First-principles data

According to MACE-MPA-0 (machine-learned potential), neutral nickel on the zirconium site in Zr3Ni3Sb4 (No. 220) (40-site supercell, all Δμ = 0 relative to the elemental phases) has an E_f of 2.6 eV.
According to DFT-r2SCAN, the (101) surface of SrFe2As2 (I4/mmm) (11.3 Å film) (remark: doubtful) has a calculated band gap of 0.0 eV.